r2SCAN+rVV10 gives MoF6 adsorbed on a full inhibitor layer of 3-hexyne (bound by hexyne → C6H9* + ½ H2; 2.8 per nm²), less one molecule per cell, on clean TiN (100) facet (1.78 nm² periodic slab model) (remark: its electronic state is in doubt) a closest approach of the molecule's F to any surface Ti atom of 1.99 angstrom, a precursor Mo height relative to the top of the undisturbed layer (highest heavy atom) of -2.6 angstrom and a net Bader charge of the adsorbed molecule of -1.85 e.